Q: What does scalar-relativistic r2SCAN give for an isolated Na⁰–Sr⁰ atom pair (in the lowest electronic state located)?
A: The energy of the next electron configuration found above the lowest at 3 Å separation is 0.42 eV, the energy of the next electron configuration found above the lowest at 3.25 Å separation is 0.60 eV and the energy of the next electron configuration found above the lowest at 3.5 Å separation is 0.75 eV.

Q: What does scalar-relativistic r2SCAN give for an isolated H⁰–As⁰ atom pair (in the lowest electronic state located)?
A: The energy of the next electron configuration found above the lowest at 0.05 Å separation is 0.37 eV, the energy of the next electron configuration found above the lowest at 0.07 Å separation is 0.35 eV, the energy of the next electron configuration found above the lowest at 0.1 Å separation is 0.36 eV, the energy of the next electron configuration found above the lowest at 0.125 Å separation is 0.44 eV, the energy of the next electron configuration found above the lowest at 0.15 Å separation is 0.57 eV and the energy of the next electron configuration found above the lowest at 0.2 Å separation is 0.77 eV.

Q: What does scalar-relativistic r2SCAN give for an isolated As⁰–Rb⁰ atom pair (in the lowest electronic state located)?
A: The energy of the next electron configuration found above the lowest at 2.8 Å separation is 0.02 eV.

Task: estimate the scalar-relativistic r2SCAN result for an isolated Co⁰–Ta⁰ atom pair (in the lowest electronic state located).
Answer: energy of the next electron configuration found above the lowest at 0.9 Å separation 0.59 eV, energy of the next electron configuration found above the lowest at 1 Å separation 0.43 eV, energy of the next electron configuration found above the lowest at 1.1 Å separation 0.18 eV, energy of the next electron configuration found above the lowest at 1.3 Å separation 0.15 eV, energy of the next electron configuration found above the lowest at 1.4 Å separation 0.16 eV and energy of the next electron configuration found above the lowest at 1.5 Å separation 0.17 eV

Task: estimate the scalar-relativistic r2SCAN result for an isolated Y⁰–Au⁰ atom pair (in the lowest electronic state located).
Answer: energy of the next electron configuration found above the lowest at 1.1 Å separation 0.98 eV, energy of the next electron configuration found above the lowest at 1.2 Å separation 0.76 eV, energy of the next electron configuration found above the lowest at 1.3 Å separation 0.48 eV, energy of the next electron configuration found above the lowest at 1.4 Å separation 0.18 eV, energy of the next electron configuration found above the lowest at 1.5 Å separation 0.10 eV and energy of the next electron configuration found above the lowest at 1.6 Å separation 0.36 eV

Task: estimate the scalar-relativistic r2SCAN result for an isolated H⁰–Zr⁰ atom pair (in the lowest electronic state located).
Answer: energy of the next electron configuration found above the lowest at 0.25 Å separation 0.50 eV, energy of the next electron configuration found above the lowest at 0.3 Å separation 0.57 eV, energy of the next electron configuration found above the lowest at 0.35 Å separation 0.64 eV, energy of the next electron configuration found above the lowest at 0.4 Å separation 0.15 eV, energy of the next electron configuration found above the lowest at 0.45 Å separation 0.28 eV and energy of the next electron configuration found above the lowest at 0.5 Å separation 0.34 eV

Task: estimate the scalar-relativistic r2SCAN result for an isolated H⁰–La⁰ atom pair (in the lowest electronic state located).
Answer: energy of the next electron configuration found above the lowest at 1.4 Å separation 0.09 eV, energy of the next electron configuration found above the lowest at 1.5 Å separation 0.18 eV and energy of the next electron configuration found above the lowest at 1.6 Å separation 0.24 eV

Q: What does scalar-relativistic r2SCAN give for an isolated Cr⁰–Ir⁰ atom pair (in the lowest electronic state located)?
A: The energy of the next electron configuration found above the lowest at 1.5 Å separation is 0.89 eV, the energy of the next electron configuration found above the lowest at 1.6 Å separation is 0.74 eV, the energy of the next electron configuration found above the lowest at 1.8 Å separation is 0.31 eV and the energy of the next electron configuration found above the lowest at 2 Å separation is 0.03 eV.

Q: What does scalar-relativistic r2SCAN give for the Sn + Sn system (two neutral atoms in free space) (in the lowest electronic state located)?
A: The energy of the next electron configuration found above the lowest at 0.9 Å separation is 0.32 eV, the energy of the next electron configuration found above the lowest at 2 Å separation is 0.21 eV, the energy of the next electron configuration found above the lowest at 2.2 Å separation is 0.40 eV and the energy of the next electron configuration found above the lowest at 2.4 Å separation is 0.28 eV.

Task: estimate the scalar-relativistic r2SCAN result for an isolated He⁰–Rh⁰ atom pair (in the lowest electronic state located).
Answer: energy of the next electron configuration found above the lowest at 0.45 Å separation 0.98 eV, energy of the next electron configuration found above the lowest at 0.5 Å separation 0.74 eV, energy of the next electron configuration found above the lowest at 0.6 Å separation 0.40 eV, energy of the next electron configuration found above the lowest at 0.7 Å separation 0.20 eV, energy of the next electron configuration found above the lowest at 0.8 Å separation 0.11 eV and energy of the next electron configuration found above the lowest at 0.9 Å separation 0.05 eV

Task: estimate the scalar-relativistic r2SCAN result for an isolated Br⁰–Y⁰ atom pair (in the lowest electronic state located).
Answer: energy of the next electron configuration found above the lowest at 2.2 Å separation 0.24 eV

Q: What does scalar-relativistic r2SCAN give for an isolated O⁰–Y⁰ atom pair (in the lowest electronic state located)?
A: The energy of the next electron configuration found above the lowest at 0.25 Å separation is 0.99 eV, the energy of the next electron configuration found above the lowest at 0.3 Å separation is 0.92 eV, the energy of the next electron configuration found above the lowest at 0.35 Å separation is 0.65 eV, the energy of the next electron configuration found above the lowest at 0.4 Å separation is 0.65 eV, the energy of the next electron configuration found above the lowest at 0.45 Å separation is 0.82 eV and the energy of the next electron configuration found above the lowest at 0.5 Å separation is 0.89 eV.